First-principles data

rhombohedral ordered Rb$_{0.25}$Li$_{0.75}$NO$_{3}$ (R32) | r2SCAN | mean electron effective mass 3.40 m_e
PdGeSe$_{3}$ (C2/m) | r2SCAN+rVV10 | mean electron effective mass 0.39 m_e
Cs2SrH2Cl2 (I4/mmm) | r2SCAN+rVV10 | mean electron effective mass 1.30 m_e
PbH$_{3}$SBr$_{3}$ (Cm) | r2SCAN+rVV10 | mean electron effective mass 0.77 m_e
Co$_{2}$TlLiF$_{8}$ (Cmmm) | r2SCAN+U | mean electron effective mass 0.76 m_e
antifluorite SnMg$_{2}$ (Fm$\bar{3}$m) | r2SCAN | mean electron effective mass 0.24 m_e; vs experiment: electron mass = 0.37 m_e (antifluorite, density-of-states)
Rb3NaCr2Cl9 (P-3m1) | r2SCAN+U+rVV10 | mean electron effective mass 0.88 m_e
MnFe(PO4)2 (P21/m) | r2SCAN+U | mean electron effective mass 2.00 m_e
CrCsP$_{2}$Se$_{3}$S$_{4}$ (C2) | r2SCAN+rVV10 | mean electron effective mass 4.50 m_e
C$_{12}$N$_{2}$F$_{10}$ (C2/c) | r2SCAN+rVV10 | mean electron effective mass 2.30 m_e
Eu$_{2}$Pb$_{2}$O$_{7}$ (Fd$\bar{3}$m) | r2SCAN | mean electron effective mass 5.60 m_e
C$_{6}$H$_{4}$ClN$_{3}$O$_{4}$ (P2$_{1}$) | r2SCAN+rVV10 | mean electron effective mass 14.00 m_e
NaNpN2 (C2/m) | r2SCAN | mean electron effective mass 5.30 m_e
half-Heusler RuZrTe | r2SCAN | mean electron effective mass 0.54 m_e
MnP2O7 (P-1) | r2SCAN+U | mean electron effective mass 6.10 m_e
orthorhombic Nb$_{2}$BaO$_{6}$ (C222$_{1}$) | r2SCAN | mean electron effective mass 1.50 m_e
C$_{8}$H$_{10}$FeN$_{4}$O$_{6}$S$_{2}$ (P$\bar{1}$) | r2SCAN+rVV10 | mean electron effective mass 5.50 m_e
CrHgIO$_{6}$ (P312) | r2SCAN | mean electron effective mass 0.43 m_e
AlInP$_{2}$S$_{8}$ (P222) | r2SCAN+rVV10 | mean electron effective mass 3.90 m_e
Y$_{2}$Si$_{4}$CN$_{6}$ (P2$_{1}$/c) | r2SCAN | mean electron effective mass 1.80 m_e
LiNpCl5 (C2/c) | r2SCAN+rVV10 | mean electron effective mass 7.00 m_e
Cd$_{2}$K$_{2}$PoO$_{6}$ (C2/m) | r2SCAN | mean electron effective mass 0.53 m_e
MoCaLiO$_{4}$Cl (P2$_{1}$/m) | r2SCAN | mean electron effective mass 4.00 m_e
CoAgF$_{4}$ (Cmmm) | r2SCAN+U | mean electron effective mass 5.60 m_e